RbNiPaTe4 [P21/m, No. 11] | r²SCAN+rVV10 | average volume per atom: 30.9 Å³/atom
Ba3(CO3)Cl4 [Pnma, No. 62] | r2SCAN | E_f: -2.73 eV/atom